According to r²SCAN, Ir2PtGe4 (C2/m) has an atomic volume of 17.9 Å³ per atom.
According to PBEsol+DMFT, the (100) surface plane of SrNiGe3 (#107) (4.3 Å film) has a long-time d-shell moment in the paramagnet (maximum over sites) of 0.059 μB, a highest instantaneous on-site magnetic moment of the d electrons of 0.974 μB and a quasiparticle mass enhancement factor m*/m_b of 1.096.
At the GGA-PBEsol level, the neutral Mg_Pt defect (site 3 of 5) in Mg3ScPt12 (#123) (32-atom cell, from the pure elements) shows a defect formation energy of -0.58 eV.
According to GGA-PBEsol, the neutral O_i defect in H4CoO2Br2 (#12) (27-atom cell) has a max. displacement of host atoms of 1.805 Å.